cubic UCoSb (uranium cobalt antimonide) (space group F-43m, cubic) by BEEF-vdW (remark: doubtful) -> volume per atom 21.5 Å3/atom
monoclinic Ni-Ga-In compound Ni6Ga2In (space group C2/m, monoclinic), constrained to the Ni6Ga2Al lattice by HSEsol -> theoretical band gap 0.00 eV